1. Cr₂RhB₂ [Immm, no. 71]: r²SCAN average spin moment per Cr atom including induced moments 2.68 μ_B
2. Gd₆MoO₁₂ [R3̄, no. 148]: r²SCAN average spin moment per Gd atom including induced moments 7 μ_B